First-principles data

crystal & system & functional & remark & result \\
\hline
bare a-Al2O3 & surface Al atom (bonded to 3 O, and to Cl of the adsorbate; 0.1 Å below the adsorbate-free surface's top heavy atom) beside reacted SiMe3Cl (split into C3H9Si (on O) and Cl (on Al)), coverage 0.90 per nm² & PBEsol ΔSCF on r2SCAN+rVV10 geometries & its lab check passed, but had no case like this; one small patch, and a learned potential made the glass; its calibration, in a metal, may not carry over; other products may be lower & Al 2p3/2 binding energy (referenced to the vacuum level of the adsorbate-free surface, calibrated to one measured line) 79.82 eV \\
bare β-Si3N4(0001) & surface N atom (bonded to 2 Si, and to C of the adsorbate; 0.2 Å below the adsorbate-free surface's top heavy atom) beside reacted HCOOH (split into OH (on Si) and CHO (on N and Si)), coverage 0.67 per nm² & PBEsol ΔSCF on r2SCAN+rVV10 geometries & its lab check passed, but had no case like this; the surface is metastable, as it has a lower form; other products may be lower; less sure, as electrons probably drifted into a level that the hole pulls down & N 1s binding energy (referenced to the vacuum level of the adsorbate-free surface, calibrated to one measured line) 405.13 eV; ΔEB(N 1s) relative to the substrate line 2.32 eV \\